Computed values

Task: estimate the HSEsol result for BaS2 in C2/c.
Answer: ΔH_f -1.63 eV/atom

Task: estimate the r2SCAN+rVV10 result for AgZn2InSe4 in Pmn21.
Answer: ΔH_f -0.65 eV/atom

Q: What does r2SCAN+rVV10 give for Ag2CdGeTe4 in I-42m?
A: The ΔH_f is -0.17 eV/atom.

Q: What does r2SCAN+rVV10 give for Mo2PN4 in Fd-3m?
A: The ΔH_f is -0.60 eV/atom.

Q: What does r²SCAN give for ZrCu3 in Cmcm (without spin polarization)?
A: The ΔH_f is -0.10 eV/atom.

Q: What does HSE give for Li8MnCr(PO4)2P2 in P-4?
A: The ΔH_f is -1.96 eV/atom.

Q: What does r2SCAN+U+rVV10 give for NiCo2SnO6 in C2/m?
A: The ΔH_f is -1.24 eV/atom.

Q: What does r²SCAN give for TiFeAl in Pnma?
A: The ΔH_f is -0.22 eV/atom.

Q: What does r²SCAN give for TiSi2N4 in I-42d?
A: The ΔH_f is -1.23 eV/atom.

Task: estimate the r²SCAN result for BaMoS4 in I41/a.
Answer: ΔH_f -1.19 eV/atom

Q: What does r2SCAN+rVV10 give for PdCrSe3 in P21/m?
A: The ΔH_f is -0.56 eV/atom.

Q: What does r²SCAN give for Cs2Se in Fm-3m?
A: The ΔH_f is -1.28 eV/atom.

Task: estimate the vdW-DF-cx result for SiTe2 in P-3m1.
Answer: ΔH_f 0.03 eV/atom

Q: What does r2SCAN+rVV10 give for Rh2ZrS5 in C2/c?
A: The ΔH_f is -0.93 eV/atom.

Q: What does r²SCAN give for Y2Ge in I212121?
A: The ΔH_f is -0.79 eV/atom.

Q: What does r²SCAN give for NiTi7N8 in P21/m?
A: The ΔH_f is -1.67 eV/atom.

Task: estimate the r²SCAN result for Y2Ti3N6 in C2/m.
Answer: ΔH_f -1.71 eV/atom

Q: What does r2SCAN+U give for Li3NiScVMo2O8 in C222?
A: The ΔH_f is -2.27 eV/atom.

Task: estimate the r2SCAN+rVV10 result for SnC in P-3m1.
Answer: ΔH_f 0.06 eV/atom

Task: estimate the r²SCAN result for SrCuIn5 in C2/c.
Answer: ΔH_f -0.31 eV/atom

Task: estimate the r2SCAN+rVV10 result for SnWSe5 in Pca21.
Answer: ΔH_f -0.39 eV/atom

Task: estimate the r2SCAN+rVV10 result for CuTiO2(TeO3) in P212121.
Answer: ΔH_f -1.86 eV/atom

Task: estimate the r2SCAN+rVV10 result for Ag2TaNbTe5 in P-1.
Answer: ΔH_f -0.31 eV/atom

Q: What does r²SCAN give for ThCuSbSe in P21/c?
A: The ΔH_f is -1.06 eV/atom.

Q: What does r²SCAN give for LuGa3O6 in C2/c?
A: The ΔH_f is -2.49 eV/atom.

Task: estimate the r²SCAN result for PbPd2TiO5 in P21/c.
Answer: ΔH_f -1.63 eV/atom

Task: estimate the r2SCAN+rVV10 result for Ba2GeTe2Se2 in P21/m.
Answer: ΔH_f -1.45 eV/atom

Q: What does GGA-PBEsol give for Na2FeN2 in Ibam?
A: The ΔH_f is -0.14 eV/atom.

Task: estimate the r2SCAN+rVV10 result for GaCl2F in Cmc21.
Answer: ΔH_f -1.81 eV/atom

Q: What does r²SCAN give for SrZnSn5 in Cc?
A: The ΔH_f is -0.22 eV/atom.

Q: What does r2SCAN+rVV10 give for Ag4P3 in R32?
A: The ΔH_f is 0.15 eV/atom.

Task: estimate the r2SCAN+U result for Ni2MoO6 in Pbcn.
Answer: ΔH_f -1.31 eV/atom